{"compound": "HfAgAu₄", "space_group": "C2/m", "method": "r2SCAN meta-GGA", "resistivity times mean free path along worst axis [×10⁻¹⁶ Ω m²]": 15.3}
{"compound": "Li2FeTeO6", "space_group": "P1", "method": "r2SCAN+U", "energy above hull [meV/atom]": 102, "density [g/cm³]": 5.01, "formation energy with spin-orbit coupling [eV/atom]": -1.559}
{"compound": "RbPb₂IO₆", "space_group": "P2₁/c", "method": "r2SCAN meta-GGA", "electrons per atom (filled shells, I 5p)": 1.4, "band centre from the valence band top (filled shells, I 5p) [eV]": -6.07, "electrons per atom (filled shells, O 2p)": 5.0, "band centre from the valence band top (filled shells, O 2p) [eV]": -2.51}
{"compound": "C₁₃H₉Fe₂NO₆S", "space_group": "P1̄", "method": "r2SCAN meta-GGA", "r2SCAN gap without the coupling [eV]": 2.46}
{"compound": "Ag₅Au₄Zn₄", "space_group": "I4/m", "method": "r2SCAN meta-GGA", "reflectance (450 nm) [%]": 65, "reflectance (550 nm) [%]": 75, "reflectance (633 nm) [%]": 83, "reflectance (650 nm) [%]": 85}
{"compound": "ThCoGa", "space_group": "P6̄2m", "method": "r2SCAN meta-GGA", "formation energy [eV/atom]": -0.4}
{"compound": "EuNi₂P₂", "space_group": "I4/mmm", "method": "r2SCAN meta-GGA", "reflectance (450 nm) [%]": 44, "reflectance (550 nm) [%]": 46, "reflectance (633 nm) [%]": 47, "reflectance (650 nm) [%]": 47}
{"compound": "Tl4Mg3SnF12", "space_group": "Im-3m", "method": "r2SCAN meta-GGA", "electron density of states mass [m_e]": 0.79, "effective density of conduction states at 300 K [per cm³]": 1.8e+19, "distance to the next conduction band [eV]": 0.00, "hole mass [m_e]": 19, "hole density of states mass [m_e]": 26, "effective density of valence states at 300 K [per cm³]": 3.3e+21}
{"compound": "Ti2RhPtCu2Al2", "space_group": "P-4m2", "method": "r2SCAN meta-GGA", "field gradient Vzz (Ti) [×10²¹ V/m²]": -0.11, "field gradient's asymmetry (Ti)": 0.86, "quadrupole coupling size (Ti) [MHz]": 0.667, "highest NQR line (Ti) [MHz]": 0.132, "field gradient Vzz (Rh) [×10²¹ V/m²]": 0.07, "field gradient's asymmetry (Rh)": 0.00}
{"compound": "Cs₄MnSb₂Br₁₂", "space_group": "R3̄m", "method": "r2SCAN+U+rVV10 shifted to the HSE06 gap", "refractive index at long wavelengths": 2.05, "electronic permittivity": 4.22, "refractive index at 589 nm": 2.18, "birefringence at long wavelengths": 0.001, "birefringence at 589 nm": 0.001, "onset of direct absorption at 1 per μm [eV]": 3.07}
{"compound": "ZrTi₂Fe₃", "space_group": "P4/mmm", "method": "r2SCAN meta-GGA", "states at the Fermi level [per eV per atom]": 0.78}
{"compound": "La₃Rh₂(CN)₂N", "space_group": "I4/mmm", "method": "r2SCAN meta-GGA", "field gradient Vzz (Rh) [×10²¹ V/m²]": 5.49, "field gradient's asymmetry (Rh)": 0.00, "field gradient Vzz (C) [×10²¹ V/m²]": -2.06, "field gradient's asymmetry (C)": 0.00}
{"compound": "BaAu₂Si₂", "space_group": "I4/mmm", "method": "r2SCAN meta-GGA", "mean Bader charge (Ba) [e]": 1.28, "mean Bader charge (Au) [e]": -0.73, "mean Bader charge (Si) [e]": 0.09}
{"compound": "C16H12BF4FeNO2", "space_group": "P-1", "method": "r2SCAN+rVV10", "field gradient Vzz (B) [×10²¹ V/m²]": 0.102, "field gradient's asymmetry (B)": 0.83, "quadrupole coupling size (B) [MHz]": 0.100, "highest NQR line (B) [MHz]": 0.055}
{"compound": "Na(H₃PO₄)(HSO₄)", "space_group": "P2₁", "method": "r2SCAN+rVV10", "hole density of states mass [m_e]": 17, "effective density of valence states at 300 K [per cm³]": 1.7e+21, "distance to the next valence band [eV]": 0.00}
{"compound": "HfNi6Ga6", "space_group": "Immm", "method": "r2SCAN meta-GGA", "formation energy [eV/atom]": -0.4}